Task: estimate the r2SCAN with a full core hole result for an O atom (neighbours Ga at 1.86 Å (which has 4 O), Zn at 1.91 Å (4 O), Zn at 2.10 Å (5 O), Ga at 2.29 Å (5 O); 2.37 Å from the defect) at an O vacancy (charge +2; the missing O was bonded to 2 In, 1 Ga and 1 Zn; nearest metals Ga at 2.2 Å, Zn at 2.4 Å, In at 2.4 Å, In at 3.0 Å and Zn at 3.4 Å) in amorphous InGaZnO4 (remark: such values missed their lab check; a learned potential made the glass).
Answer: shift of the onset of the O K-edge absorption (relative to the same atom without the defect) -0.73 eV and shift of the centroid of the O K-edge absorption (relative to the same atom without the defect) -0.30 eV